Simulation summary

At the r2SCAN meta-GGA level, V6FePd (Pm-3) shows an E_form of -0.12 eV atom⁻¹.